InMnGaF6 (#149), under biaxial strain of -3% in the (0001) plane by HSE06 -> lattice constant a 5.299 Å, density 3.910 g/cm³, longest distance from F to its first shell of neighbours 2.103 Å
Ta3As (#223), constrained to the V3As lattice by revTPSS (remark: doubtful) -> density of states within about 0.2 eV of the Fermi level 0.353 states/eV per atom
YPtAu2 (#123) by HSE06 -> volume 19.1 Å³ per atom
GaAlNAs (#31) by HSE06 -> density of states within about 0.2 eV of the Fermi level 0.029 states/eV per atom
Rb2CaThO4 (#10), under biaxial strain of +1.2% in the (010) plane by MS1 -> energy relative to the unstrained cell 2.067 meV/atom, mean in-plane stress, positive in tension 1.578 GPa
ordered CeCoSi1.5Ge1.5 (#5) by LDA -> density of states within about 0.4 eV of the Fermi level 1.750 states/eV per atom, energy of mixing from CeCoGe3 and CeCoSi3 in the I4mm structure 4.954 meV/atom
CsBrF2 (Pnnm), +1% biaxial strain in the (010) plane by evGW0@r2SCAN -> calculated band gap 8.17 eV
pyrite-type CdO2 by MACE-MPA-0 (machine-learned potential) -> volume 13.0 Å³ per atom
Li2CdGeS3Se (#8) by SevenNet-0 (machine-learned potential) -> formation energy -0.83 eV per atom
Hf4AuC2P (#187) by r2SCAN+SOC -> volume 15.7 Å³ per atom
Y2Sc2CSn2 (#139) by PET-OMAD-S (machine-learned potential) -> bulk modulus 74 GPa
HfNbSe2Te2 (#164) by HSE06 -> density of states within about 0.2 eV of the Fermi level 0.391 states/eV per atom
VMo (Imma) by r2SCAN+SOC -> formation energy -0.13 eV per atom
In2AlP2As (#119), under biaxial strain of +1.6% in the (001) plane by GFN1-xTB (tight binding) (remark: without LO-TO splitting) -> highest zone-center phonon 353 cm⁻¹
beta-PbO2 (#136), under uniaxial strain of +0.75% in the [100] direction by r2SCAN -> energy relative to the unstrained cell 0.150 meV/atom, uniaxial stress, positive in tension 0.474 GPa
Cu2In4SbAsTe4 (#21) by PET-MAD-S 1.6 (machine-learned potential) -> formation energy -0.34 eV per atom